{"compound": "NaTlZnI4", "space_group": "P21/m", "method": "r2SCAN+rVV10", "iodine 5p band centre (filled states only, valence band top at zero) [eV]": -1.39}
{"compound": "TlCaMnBr6", "space_group": "P-3", "method": "r2SCAN+U+rVV10", "bromine 4p band centre (filled states only, valence band top at zero) [eV]": -1.93}